When Ba₂LuWO₆ (Fm-3m) is calculated with DFT (r2SCAN), the energy of formation is -3.16 eV/atom. We ran HSE12s on Cs₂Te₅ (C2/m) and found that its calculated band gap is 1.21 eV. We ran PBEsol+U on AgNiF₄ (P2₁/c) (uudd state) and found that its calculated band gap is 0.00 eV. We ran hybrid DFT (HSE06) on V₄Si₂CN (P-3m1) and found that its calculated band gap is 0.00 eV. When NpSbTe (P4/nmm) is calculated with LDA (VWN), the density of states within about 0.2 eV of the Fermi level is 2.964 states/eV per atom, the spin polarisation near the Fermi level is 92.53 % and the largest spin moment on one atom is 3.605 μB. When Hf₄WSe₆Te₄ (P3m1) is calculated with DFT (LDA), the density of states within about 0.4 eV of the Fermi level is 0.333 states/eV per atom. We ran DFT-PBEsol on CaEu2Al6Ge6 (P-31m) and found that its volume is 21.3 Å³/atom. When Ti₂Ge (I4/mcm) is calculated with HSE12, the calculated band gap is 0.00 eV. We ran SevenNet-l3i5 (machine-learned potential) on BaAl2Zr2O8 (P-3) and found that its bulk modulus is 63 GPa. We ran MACE-MPA-0 (machine-learned potential) on Au₂InSn (Pmmn) (P21/m starting geometry) and found that its energy relative to the Pmmn structure is 0.00 meV/atom. We ran r2SCAN+D3(BJ)-ATM on Mg₂Pt₂ZnIn (P-4m2) (pressure: 2 GPa) and found that its density of states within about 0.2 eV of the Fermi level is 0.390 states/eV per atom. We ran rVV10 on C10H4I2N4S4 (P21/c) and found that its density is 2.422 g/cm³, its mean distance to the nearest neighbour is 1.378 Å, its lattice constant a is 13.04 Å, its lattice constant b is 5.326 Å, its lattice constant c is 11.34 Å and its β of the conventional cell is 101.8 °. When Ti₅Cu₃Ru₂ (P3m1) is calculated with DFT (r2SCAN), the energy of formation is 0.08 eV/atom. When 1T-VTe₂ is calculated with rev-vdW-DF2+SOC, the calculated band gap is 0.00 eV. We ran rev-vdW-DF2 on Zr₃S₃Se₂Te (P3m1) (ε_biax = +1.6% in the (0001) plane, all other strains zero) and found that its density of states within about 0.2 eV of the Fermi level is 0.214 states/eV per atom, its energy relative to the unstrained cell is 4.977 meV/atom and its mean in-plane stress, positive in tension is 1.966 GPa. When HfNb2NiSi4 (Pm) is calculated with DFT (r2SCAN), the volume is 15.1 Å³/atom. When Fe₅Ga₂Si (I4/mmm) is calculated with MACE-MPA-0 (machine-learned potential), the volume is 11.9 Å³/atom. We ran PET-OMat-S (machine-learned potential) on LiScTaCoCu₂Al₃ (Pm) and found that its shear modulus (Hill average) is 43.14 GPa, its Young's modulus (Hill average) is 113.4 GPa, its Poisson's ratio (Hill average) is 0.314, its longitudinal speed of sound in a polycrystal is 5.132 km/s, its transverse speed of sound in a polycrystal is 2.670 km/s and its elastic Debye temperature is 358.8 K. When Ca₂Co₃Cd (R-3m) (ferromagnetic alignment) is calculated with LDA (VWN), the net moment is 0.54 μB/atom. When AgHg₂InSe₂S₂ (Fmm2) is calculated with PET-OMat-S (machine-learned potential), the volume is 27.9 Å³/atom. We ran DFT (LDA) on TiAg₂Al (P4/mmm) (remark: doubtful: it includes the strain energy of another functional's geometry) and found that its energy of formation is -0.06 eV/atom. When WAlSe₄ (Cmmm) is calculated with PET-MAD-S 1.6 (machine-learned potential) (remark: without LO-TO splitting), the top optical phonon is 372 cm-1. When Mo₂S₂SeTe (P3m1) (ε_biax = -3% in the (0001) plane, all other strains zero) is calculated with rev-vdW-DF2, the lowest optical phonon at the zone centre (negative if imaginary) is 33.97 cm⁻¹. When CdGeP2 (Amm2) is calculated with DFT (r2SCAN), the density of states within about 0.4 eV of the Fermi level is 0.222 states/eV per atom.